Computed values

Calculations on the (210) surface of TaNb4Fe4Ge4 [I4/m] with DFT (r2SCAN) yield a surface energy of 2.3 J/m².
With r2SCAN+U, we obtain for the (10-12) surface of trigonal MnFeRuO6 [No. 149] a surface energy of 1.1 J/m².
Calculations on the (010) surface of HfTa2CoB3 [Cmcm] with DFT (r2SCAN) yield a surface energy of 3.1 J/m².
With DFT (r2SCAN), we obtain for the (331) surface of cubic Ra2Ge [No. 225] a surface energy of 0.4 J/m².
Calculations on the (01-12) surface of Ba4CoO4S [P3m1] with DFT (r2SCAN) (remark: may be polar) yield a surface energy of 0.6 J/m².
Calculations on the (02-21) surface of rhombohedral BeSiN2 (beryllium silicon nitride) [No. 155] with DFT (r2SCAN) (remark: may be polar) yield a surface energy of 1.9 J/m².
With DFT (r2SCAN), we obtain for the (001) surface of monoclinic Ta4Ni3PtB4 [No. 6] (no spin) a surface energy of 3.0 J/m².
Calculations on the (10-1) surface of monoclinic Nb2VS9 [No. 11] with r2SCAN+D4 yield a surface energy of 0.4 J/m².
Calculations on the (103) surface of SrAg2S2 [I41/amd] with DFT (r2SCAN) yield a surface energy of 0.5 J/m².
With DFT (r2SCAN), we obtain for the (100) surface of tetragonal MnPdPt [No. 123] a surface energy of 1.9 J/m².
With DFT (r2SCAN), we obtain for the (0001) surface of rhombohedral HfTiFe3Ga [No. 160] a surface energy of 2.4 J/m².
With DFT (r2SCAN), we obtain for the (11-23) surface of C14 NbFe2 a surface energy of 2.8 J/m².
Calculations on the (111) surface of orthorhombic V7Tc7Ni3Al4B14 [No. 38] (no spin) with DFT (r2SCAN) yield a surface energy of 2.5 J/m².
With r2SCAN+rVV10, we obtain for the (010) surface of orthorhombic Cs2MnTe2 [No. 72] a surface energy of 0.2 J/m².
With DFT (r2SCAN), we obtain for the (0001) surface of trigonal TiCr3Al2 [No. 164] a surface energy of 1.7 J/m².
Calculations on the (302) surface of orthorhombic Y2RhSb [No. 62] with DFT (r2SCAN) yield a surface energy of 1.1 J/m².